According to DFT-r2SCAN, rhombohedral (R3m) InGaZnO4 in which 6.25% of the In is replaced by W ([W] = 7.7×10²⁰ cm⁻³) (crystal with Ga and Zn in separate layers, periodic array of neutral dopants, at the undoped r2SCAN lattice, site symmetry 3m, no spin-orbit coupling) (remark: not checked against measurements; dopant states pin the Fermi level, so the carrier count is an estimate) has a mean energy of the minority-spin W d level in the conduction band (above the valence band edge) of 4.49 eV, a bottom of the minority-spin W d level in the conduction band (above the valence band edge) of 4.15 eV, a top of the minority-spin W d level in the conduction band (above the valence band edge) of 4.87 eV, a filling of the minority-spin W d level in the conduction band of 0.0 % and a share on W of the minority-spin W d level in the conduction band of 52 %.
According to LAK on r2SCAN geometries, β-Ga2O3 (C2/m) with W on 2.5% of the Ga sites (9.5×10²⁰ cm⁻³) (periodic array of neutral dopants, site beside 6 O, at the undoped r2SCAN lattice, no spin-orbit coupling) (remark: not checked against measurements; dopant states pin the Fermi level, so the carrier count is an estimate) has a mean energy of the minority-spin W d level in the conduction band (above the valence band edge) of 6.48 eV, a bottom of the minority-spin W d level in the conduction band (above the valence band edge) of 6.03 eV, a top of the minority-spin W d level in the conduction band (above the valence band edge) of 6.81 eV, a filling of the minority-spin W d level in the conduction band of 0.0 % and a share on W of the minority-spin W d level in the conduction band of 51 %.